Computed values

NaLiPdZnO₄ (#10) / GGA-PBEsol (remark: doubtful: the cell and its end members may not have kept one structure) / energy of mixing from Na2PdZnO4 and Li2PdZnO4 in the P2/m structure 51.83 meV/atom